First-principles data

r2SCAN+rVV10 predicts that orthorhombic CaSr3Te4 [#65] (calculated at 300 K) has a median phonon MFP for thermal transport of 34 nm, a median heat-carrier speed of 1.8 km s⁻¹ and a median τph (heat carriers) of 18 ps.

r2SCAN gives half-Heusler HfRuSb an Eliashberg coupling constant λ of 0.71, a relative contribution of the three lowest phonon branches to λ of 45 %, a critical temperature for superconductivity of 4.0 K, an anisotropic Tc of 4.0 K, a superconducting transition temperature from the McMillan formula of 4.3 K and an Allen-Dynes superconducting critical temperature of 4.5 K.

r2SCAN predicts that tetragonal Ge3Sn [#115] has a root-mean-square displacement of Sn along one axis at 0 K of 0.038 Å and a root-mean-square displacement of Ge along one axis at 0 K of 0.042 Å.

r2SCAN predicts that monoclinic CuGaLaO5Sr [#8] (remark: without LO-TO splitting) has a highest optical phonon frequency at Γ of 690 1/cm.

r2SCAN with spin–orbit coupling predicts that p-type carriers in tetragonal AgAuF6Pd [#102] (remark: The undoped crystal's own electrons and holes change the coefficient by 10 μV/K or more up to 10¹⁸ per cm³ at 300 K, up to 10²⁰ at 600 K and up to 10²¹ at 900 K, and the second set's often at heavier doping and lower temperature too. Those values, of which some even have their sign reversed, hang on the gap, and on giving electrons and holes the same relaxation time. r2SCAN usually makes a gap too narrow. HSE06 gives these bands a gap of 1.04 eV; The holes are so heavy that they may hop rather than move in bands, which the calculation assumes) has a thermoelectric power at 300 K and a carrier density of 1e+18 cm⁻³ of 761 uV/K, a thermoelectric power at 300 K and a carrier density of 1e+19 cm⁻³ of 579 uV/K, a thermoelectric power at 300 K and a carrier density of 1e+20 cm⁻³ of 381 uV/K and a thermoelectric power at 300 K and a carrier density of 1e+21 cm⁻³ of 181 uV/K.

r2SCAN+rVV10 predicts that rhombohedral BiS2Tl [#166] (calculated at 300 K) has a cubic force at classical thermal amplitudes (% of harmonic) of 23, a 4ph percentage of the scattering rate of heat-carrying modes of 19 and a percentage of lattice thermal conductivity from wave-like tunnelling of 19.

r2SCAN predicts that tetragonal OScTi [#129] has a ΔEf of -2.1 eV atom⁻¹.

HSE06 with spin–orbit coupling gives trigonal Ag2S6Sc2Ti [#162] a σaa/τ at zero doping and T = 600 K of 6.2e-05 ×10¹⁸ per Ω m s, a σaa/τ at zero doping and T = 900 K of 0.0069 ×10¹⁸ per Ω m s, a relaxation-time-normalized electrical conductivity of the undoped crystal parallel to the c axis at 600 K of 3.9e-05 ×10¹⁸ per Ω m s and a relaxation-time-normalized electrical conductivity of the undoped crystal parallel to the c axis at 900 K of 0.0055 ×10¹⁸ per Ω m s.